Se8 Si1 V4 in F-43m; HSE06 hybrid DFT; largest local spin magnetic moment μ_spin 1.327 μB
C1 Ge2 Sn1 in R3m; PET-OMAD-S (machine-learned potential); lowest zone-centre optic mode frequency (negative when imaginary) 75.38 cm⁻¹
Na2BeS2 in Ibam; r2SCAN meta-GGA; orientationally averaged electronic relative permittivity ε_r,∞ 3.709; polarization-averaged long-wavelength refractive index 1.926
As1 In4 P2 Te1 in Cmmm; MS0; calculated band gap 0.00 eV
Au1 Cl1 Cs1 I2 Rb3 in Pm; AM05 (remark: doubtful: it includes the strain energy of another functional's geometry); heat of formation -1.28 eV per atom
Lu1 Mn2 O6 in P-31m; optB88-vdW; heat of formation -2.42 eV per atom
AlB4N5 in Imm2, at 3 GPa; r2SCAN meta-GGA; calculated band gap 3.88 eV
H1 K1 Sn1 in P21/m; PBEsol+SOC; lowest zone-centre optic mode frequency (negative when imaginary) 71.76 cm⁻¹